First-principles data

crystal; case; theory; remark; Al 2p3/2 binding energy (referenced to the vacuum level of the adsorbate-free surface, calibrated to one measured line) [eV]
amorphous Al2O3 with 7.2 F atoms/nm²; "surface Al atom (bonded to F and 3 O; 1.6 Å below the adsorbate-free surface's top heavy atom) beside intact adsorbed AlMe2Cl, coverage 0.90 per nm²"; r2SCAN ΔSCF on r2SCAN+rVV10 geometries; "its lab check passed, but had no case like this; one small patch, and a learned potential made the glass; the surface is metastable, as it has a lower form; its calibration, in a metal, may not carry over; a bond of the surface opens"; 81.05